Computed values

* MoRuGe, (11-20) film, about 8 Å thick (on the ordered crystal's own axes), with W for the outermost Ru: HSEsol density of electronic states g(E) within roughly 0.2 eV on either side of the Fermi level 0.445 states/eV per atom
* trigonal AlNbCN in P3m1, $\mathrm{Hf_{Nb}}$ (next to 1 C and 4 N), 1-in-12 replacement: HSE density of electronic states g(E) within roughly 0.4 eV on either side of the Fermi level 0.131 states/eV per atom
* monoclinic ZrSnO$_{4}$ (001) in C2/c, 5.7 Å slab: HSE ionization potential (IP) 6.6 eV
* monoclinic HfZrS$_{3}$Te in P2/m, neutral $\mathrm{Hf_{i}}$, relative to the pure elements, supercell of 24 atoms: SOGGA (remark: doubtful: it includes the strain energy of another functional's geometry) ΔE$_{f}$ -1.6 eV
* rhombohedral SrAl$_{2}$As$_{2}$ in R$\bar{3}$m: BEEF-vdW computed largest gap near E$_{F}$ 0.280 eV, computed energy gap between occupied and unoccupied states 0.280 eV
* trigonal KGeVCl$_{6}$ (11$\bar{2}$0) in P312, 9.8 Å slab: r²SCAN magnetic moment 0.2 μB per atom
* Sc4Pd2AuGa in R-3m: PET-OMat-S (machine-learned potential) enthalpy of formation -0.8 eV atom⁻¹
* cubic Mg$_{2}$NiCu in Fm$\bar{3}$m: DFT-LDA c$_{44}$ 74.43 GPa, VRH Poisson's ratio 0.293
* trigonal ZnTiF$_{6}$ in P$\bar{3}$1c, neutral $\mathrm{V_{Zn}}$, periodic cell with 48 atoms: vdW-DF2 M$_{tot}$ per cell 2.002 μB, largest on-site spin moment 0.136 μB
* Ti2SiAs3 in P-4m2, Ta substituting for Ti, 1 in 8: r²SCAN lattice constant a 3.530 Å, length of lattice vector c 7.804 Å, average bond length at the dopant site (9 nearest neighbors) 2.709 Å, relative change in mean atomic volume 0.442 %
* tetragonal Sc$_{2}$RuZn$_{2}$ in I4/mmm: BEEF-vdW (remark: doubtful) density of electronic states g(E) within roughly 0.2 eV on either side of the Fermi level 0.329 states/eV per atom
* tetragonal BaCa$_{2}$LaNi in P4/mmm, neutral $\mathrm{V_{Ba}}$, periodic cell with 30 atoms: r²SCAN density of electronic states g(E) within roughly 0.4 eV on either side of the Fermi level 0.920 states/eV per atom
* Mg6InAl in P4/mmm, Ag substituting for Mg (next to 2 Al, 2 In and 8 Mg), 8.33% Ag: rMS-RPBEl density of electronic states g(E) within roughly 0.4 eV on either side of the Fermi level 0.420 states/eV per atom
* laurionite-type SrHOI (010), 10.5 Å slab: r²SCAN+D3(BJ) surface energy γ 0.6 J/m2
* triclinic Cu$_{4}$NiSi$_{2}$S$_{7}$ in P1, $\mathrm{Ga_{Si}}$, 1-in-4 replacement: HSE density of electronic states g(E) within roughly 0.4 eV on either side of the Fermi level 0.194 states/eV per atom, DOS spin polarization near E$_{F}$ 34.00 %, M$_{tot}$ per cell 3.09 μB, largest on-site spin moment 1.437 μB
* AgIn4SbSe8 in R3m, neutral Se vacancy (next to 1 Ag and 3 In), 28-atom cell: r²SCAN density of electronic states g(E) within roughly 0.4 eV on either side of the Fermi level 0.207 states/eV per atom
* orthorhombic Sb$_{2}$S$_{3}$, $\mathrm{Cd_{Sb}}$ (3-fold site), 1-in-16 replacement: HSE06+D3(BJ) (remark: doubtful: it includes the strain energy of another functional's geometry) substitution energy E$_{sub}$ 0.6 eV
* monoclinic Pb$_{2}$FeBiO$_{6}$ in C2/m: r²SCAN (remark: not the ground state) lattice constant a 9.718 Å, unit-cell edge length b 5.680 Å, length of lattice vector c 5.954 Å, ρ 9.431 g/cc, average nearest-neighbour interatomic distance 2.037 Å, lattice angle β of the conventional cell 123.8 deg
* Ge5Si2 in Imm2, neutral Ge vacancy (site 6 of 6), 28-atom cell, Ge-rich: optB88-vdW (remark: doubtful: it includes the strain energy of another functional's geometry) ΔE$_{f}$ 1.9 eV
* ScRuIn in I4mm: GGA-PBEsol c$_{44}$ 87.00 GPa, VRH Poisson's ratio 0.277, v$_{L}$ (polycrystal) 5.163 km s⁻¹, S-wave velocity of the polycrystalline material 2.866 km s⁻¹, θ$_{D}$ from elastic constants 365.1 K
* monoclinic Pt$_{2}$ZnSi$_{2}$ in C2/m: DFT-LDA density of electronic states g(E) within roughly 0.2 eV on either side of the Fermi level 0.285 states/eV per atom
* monoclinic Al$_{2}$NP (010) in Cm, 3.5 Å slab: GGA-PBEsol surface energy γ 0.8 J/m2
* ZrW2MoS8 in Pmm2: GAM density of electronic states g(E) within roughly 0.4 eV on either side of the Fermi level 0.284 states/eV per atom
* Sr2SnO4 in Cmce, Ti substituting for Sn, 1 in 4: GGA-PBEsol substitution energy E$_{sub}$ -4.6 eV